With RPBE, we obtain for a complex of substitutional vanadium and the vacancy in alpha-cobalt (in the lowest-energy configuration along its migration path) (remark: a rival form or path lies close; this method missed its lab check) a P_min, lowest principal value of the elastic dipole tensor Pij (P > 0 for expansion) of -3.4 eV, a P2, elastic dipole tensor eigenvalue with P1 ≤ P2 ≤ P3 (positive for expansion) of -2.7 eV and an elastic dipole tensor, max. principal value (> 0 for expansion) of -0.9 eV.
Calculations on a complex of carbon substituting for silicon and sulfur substituting for oxygen in alpha-quartz silicon dioxide (global-minimum configuration found for each charge state) with r2SCAN (remark: the supercell may bias an open shell's anisotropy; not checked against measurements) yield a minimum eigenvalue of the elastic dipole tensor P(q = +1), electron chemical potential at the VBM (positive for a defect that expands the host) of -7.9 eV, a middle principal elastic dipole moment at charge +1, Fermi level at VBM (sign convention: positive expands the crystal) of -4.5 eV and a largest eigenvalue of the defect force-dipole tensor at charge +1, with the Fermi level at the valence band edge (positive when the defect expands the lattice) of 12.7 eV.
Calculations on a complex of aluminum substituting for silicon and boron substituting for carbon in 4H-silicon carbide (global-minimum configuration found for each charge state) with r2SCAN (remark: not checked against measurements) yield a lowest principal value of the force dipole tensor at defect charge q = 0 (positive when it dilates the crystal) of 1.8 eV, an intermediate eigenvalue of the elastic dipole tensor in charge state 0 (positive for lattice expansion) of 15.9 eV and an elastic dipole tensor, max. principal value (q = 0, > 0 for expansion) of 16.8 eV.
With HSE06, we obtain for a complex of substitutional antimony and substitutional tellurium in silicon (global-minimum configuration found for each charge state) a lowest principal value of the force dipole tensor at defect charge q = 0 (positive when it dilates the crystal) of 11.7 eV, an intermediate eigenvalue of the elastic dipole tensor in charge state 0 (positive for lattice expansion) of 11.7 eV and an elastic dipole tensor, max. principal value (q = 0, > 0 for expansion) of 16.2 eV.
With r2SCAN, we obtain for nickel substituting for aluminum in rhombohedral LAO in R3̄c, No. 167 (global-minimum configuration found for each charge state) (remark: rough, as the host's stress is far from linear; not checked against measurements) a minimum eigenvalue of the elastic dipole tensor P(q = +1), electron chemical potential at the VBM (positive for a defect that expands the host) of -1.2 eV, a middle principal elastic dipole moment at charge +1, Fermi level at VBM (sign convention: positive expands the crystal) of -0.2 eV and a largest eigenvalue of the defect force-dipole tensor at charge +1, with the Fermi level at the valence band edge (positive when the defect expands the lattice) of -0.2 eV.
With HSE06, we obtain for a complex of substitutional indium and an interstitial fluorine atom in germanium (global-minimum configuration found for each charge state) (remark: the pair may not be bound) a minimum eigenvalue of the elastic dipole tensor P(q = -2), electron chemical potential at the VBM (positive for a defect that expands the host) of 7.9 eV, a middle principal elastic dipole moment at charge -2, Fermi level at VBM (sign convention: positive expands the crystal) of 9.4 eV and a largest eigenvalue of the defect force-dipole tensor at charge -2, with the Fermi level at the valence band edge (positive when the defect expands the lattice) of 9.4 eV.
With HSE06, we obtain for a complex of lanthanum substituting for hafnium and tantalum substituting for hafnium in hafnia in Pca2₁, No. 29 (global-minimum configuration found for each charge state) (remark: the supercell may bias an open shell's anisotropy; not checked against measurements) a minimum eigenvalue of the elastic dipole tensor P(q = -1), electron chemical potential at the VBM (positive for a defect that expands the host) of 13.5 eV, a middle principal elastic dipole moment at charge -1, Fermi level at VBM (sign convention: positive expands the crystal) of 15.7 eV and a largest eigenvalue of the defect force-dipole tensor at charge -1, with the Fermi level at the valence band edge (positive when the defect expands the lattice) of 24.9 eV.
Calculations on a complex of yttrium substituting for aluminum and the oxygen vacancy in sapphire (aluminum oxide) (global-minimum configuration found for each charge state) with DD-r2SCAN (remark: the supercell may bias an open shell's anisotropy; not checked against measurements) yield a minimum eigenvalue of the elastic dipole tensor P(q = +1), electron chemical potential at the VBM (positive for a defect that expands the host) of 12.8 eV, a middle principal elastic dipole moment at charge +1, Fermi level at VBM (sign convention: positive expands the crystal) of 16.5 eV and a largest eigenvalue of the defect force-dipole tensor at charge +1, with the Fermi level at the valence band edge (positive when the defect expands the lattice) of 19.4 eV.
With PBEsol, we obtain for an interstitial iron atom in zinc(II) oxide (in the lowest-energy configuration along its migration path) (remark: a rival form or path lies close; the supercell may bias an open shell's anisotropy; not checked against measurements) a minimum eigenvalue of the elastic dipole tensor P(q = +2), electron chemical potential at the VBM (positive for a defect that expands the host) of 12.9 eV, a middle principal elastic dipole moment at charge +2, Fermi level at VBM (sign convention: positive expands the crystal) of 15.5 eV and a largest eigenvalue of the defect force-dipole tensor at charge +2, with the Fermi level at the valence band edge (positive when the defect expands the lattice) of 16.5 eV.
With r2SCAN, we obtain for a complex of lanthanum substituting for calcium and the calcium vacancy in calcium fluoride in Fm3̄m, No. 225 (global-minimum configuration found for each charge state) (remark: not checked against measurements) a minimum eigenvalue of the elastic dipole tensor P(q = -1), electron chemical potential at the VBM (positive for a defect that expands the host) of 10.1 eV, a middle principal elastic dipole moment at charge -1, Fermi level at VBM (sign convention: positive expands the crystal) of 11.3 eV and a largest eigenvalue of the defect force-dipole tensor at charge -1, with the Fermi level at the valence band edge (positive when the defect expands the lattice) of 12.4 eV.
Calculations on Li on Ga's site next to Sn on Ga's site in beta-Ga2O3 in C2/m (in its lowest form at each charge) with r2SCAN (remark: the supercell may bias an open shell's anisotropy; not checked against measurements) yield a minimum eigenvalue of the elastic dipole tensor P(q = +1), electron chemical potential at the VBM (positive for a defect that expands the host) of 4.7 eV, a middle principal elastic dipole moment at charge +1, Fermi level at VBM (sign convention: positive expands the crystal) of 9.1 eV and a largest eigenvalue of the defect force-dipole tensor at charge +1, with the Fermi level at the valence band edge (positive when the defect expands the lattice) of 11.8 eV.
Calculations on a complex of calcium substituting for gallium and cadmium substituting for gallium in gallium(III) nitride (global-minimum configuration found for each charge state) with HSE06 (remark: not checked against measurements) yield a minimum eigenvalue of the elastic dipole tensor P(q = -1), electron chemical potential at the VBM (positive for a defect that expands the host) of 20.5 eV, a middle principal elastic dipole moment at charge -1, Fermi level at VBM (sign convention: positive expands the crystal) of 25.9 eV and a largest eigenvalue of the defect force-dipole tensor at charge -1, with the Fermi level at the valence band edge (positive when the defect expands the lattice) of 26.2 eV.
Calculations on a complex of calcium substituting for aluminum and oxygen substituting for nitrogen in aluminum nitride (global-minimum configuration found for each charge state) with DD-r2SCAN (remark: not checked against measurements) yield a lowest principal value of the force dipole tensor at defect charge q = 0 (positive when it dilates the crystal) of 9.7 eV, an intermediate eigenvalue of the elastic dipole tensor in charge state 0 (positive for lattice expansion) of 14.4 eV and an elastic dipole tensor, max. principal value (q = 0, > 0 for expansion) of 18.7 eV.
Calculations on a complex of cadmium substituting for indium and the phosphorus vacancy in indium(III) phosphide (global-minimum configuration found for each charge state) with HSE06 yield a minimum eigenvalue of the elastic dipole tensor P(q = +2), electron chemical potential at the VBM (positive for a defect that expands the host) of 8.5 eV, a middle principal elastic dipole moment at charge +2, Fermi level at VBM (sign convention: positive expands the crystal) of 11.2 eV and a largest eigenvalue of the defect force-dipole tensor at charge +2, with the Fermi level at the valence band edge (positive when the defect expands the lattice) of 11.2 eV.
With DD-r2SCAN, we obtain for a complex of magnesium substituting for zirconium and niobium substituting for zirconium in m-zirconium dioxide (global-minimum configuration found for each charge state) (remark: the supercell may bias an open shell's anisotropy; not checked against measurements) a minimum eigenvalue of the elastic dipole tensor P(q = -2), electron chemical potential at the VBM (positive for a defect that expands the host) of -7.3 eV, a middle principal elastic dipole moment at charge -2, Fermi level at VBM (sign convention: positive expands the crystal) of -2.9 eV and a largest eigenvalue of the defect force-dipole tensor at charge -2, with the Fermi level at the valence band edge (positive when the defect expands the lattice) of 4.5 eV.
With DD-r2SCAN, we obtain for magnesium substituting for boron in zincblende boron nitride (global-minimum configuration found for each charge state) (remark: not checked against measurements) a minimum eigenvalue of the elastic dipole tensor P(q = +1), electron chemical potential at the VBM (positive for a defect that expands the host) of 23.4 eV, a middle principal elastic dipole moment at charge +1, Fermi level at VBM (sign convention: positive expands the crystal) of 24.5 eV and a largest eigenvalue of the defect force-dipole tensor at charge +1, with the Fermi level at the valence band edge (positive when the defect expands the lattice) of 28.5 eV.
With DD-r2SCAN, we obtain for Al on C's site next to Sn on C's site in C in Fd-3m (in its lowest form at each charge) a minimum eigenvalue of the elastic dipole tensor P(q = +1), electron chemical potential at the VBM (positive for a defect that expands the host) of 35.8 eV, a middle principal elastic dipole moment at charge +1, Fermi level at VBM (sign convention: positive expands the crystal) of 79.9 eV and a largest eigenvalue of the defect force-dipole tensor at charge +1, with the Fermi level at the valence band edge (positive when the defect expands the lattice) of 79.9 eV.
With HSE06, we obtain for Sn on Ga's site next to a vacancy of Ga in zinc-blende GaAs in F-43m (in its lowest form at each charge) a lowest principal value of the force dipole tensor at defect charge q = 0 (positive when it dilates the crystal) of -2.7 eV, an intermediate eigenvalue of the elastic dipole tensor in charge state 0 (positive for lattice expansion) of -1.9 eV and an elastic dipole tensor, max. principal value (q = 0, > 0 for expansion) of 2.2 eV.
With r2SCAN, we obtain for a complex of yttrium substituting for lanthanum and an oxygen self-interstitial in hexagonal lanthana (global-minimum configuration found for each charge state) (remark: not checked against measurements) a minimum eigenvalue of the elastic dipole tensor P(q = +2), electron chemical potential at the VBM (positive for a defect that expands the host) of 9.7 eV, a middle principal elastic dipole moment at charge +2, Fermi level at VBM (sign convention: positive expands the crystal) of 11.9 eV and a largest eigenvalue of the defect force-dipole tensor at charge +2, with the Fermi level at the valence band edge (positive when the defect expands the lattice) of 12.5 eV.
With DD-r2SCAN, we obtain for a tellurium divacancy in cadmium telluride (global-minimum configuration found for each charge state) (remark: not checked against measurements) a lowest principal value of the force dipole tensor at defect charge q = 0 (positive when it dilates the crystal) of -12.9 eV, an intermediate eigenvalue of the elastic dipole tensor in charge state 0 (positive for lattice expansion) of -9.2 eV and an elastic dipole tensor, max. principal value (q = 0, > 0 for expansion) of -6.7 eV.
With HSE06, we obtain for a complex of a gallium antisite on the antimony site and the antimony vacancy in gallium antimonide (global-minimum configuration found for each charge state) (remark: not checked against measurements) a minimum eigenvalue of the elastic dipole tensor P(q = -1), electron chemical potential at the VBM (positive for a defect that expands the host) of -14.8 eV, a middle principal elastic dipole moment at charge -1, Fermi level at VBM (sign convention: positive expands the crystal) of -4.4 eV and a largest eigenvalue of the defect force-dipole tensor at charge -1, with the Fermi level at the valence band edge (positive when the defect expands the lattice) of -2.4 eV.
Calculations on a complex of aluminum substituting for silicon and boron substituting for silicon in sinoite (disilicon dinitride oxide) (global-minimum configuration found for each charge state) with r2SCAN (remark: the supercell may bias an open shell's anisotropy; not checked against measurements) yield a minimum eigenvalue of the elastic dipole tensor P(q = +1), electron chemical potential at the VBM (positive for a defect that expands the host) of -6.1 eV, a middle principal elastic dipole moment at charge +1, Fermi level at VBM (sign convention: positive expands the crystal) of -5.2 eV and a largest eigenvalue of the defect force-dipole tensor at charge +1, with the Fermi level at the valence band edge (positive when the defect expands the lattice) of 0.4 eV.
Calculations on a complex of niobium substituting for germanium and the germanium vacancy in tetragonal germania (in the lowest-energy configuration along its migration path) with PBEsol (remark: a rival form or path lies close; not checked against measurements) yield a minimum eigenvalue of the elastic dipole tensor P(q = -3), electron chemical potential at the VBM (positive for a defect that expands the host) of 10.0 eV, a middle principal elastic dipole moment at charge -3, Fermi level at VBM (sign convention: positive expands the crystal) of 20.8 eV and a largest eigenvalue of the defect force-dipole tensor at charge -3, with the Fermi level at the valence band edge (positive when the defect expands the lattice) of 23.4 eV.
Calculations on a complex of niobium substituting for tin and zinc substituting for tin in cassiterite (stannic oxide) (global-minimum configuration found for each charge state) with HSEsol (remark: the supercell may bias an open shell's anisotropy; not checked against measurements) yield a lowest principal value of the force dipole tensor at defect charge q = 0 (positive when it dilates the crystal) of -6.1 eV, an intermediate eigenvalue of the elastic dipole tensor in charge state 0 (positive for lattice expansion) of -3.5 eV and an elastic dipole tensor, max. principal value (q = 0, > 0 for expansion) of 7.5 eV.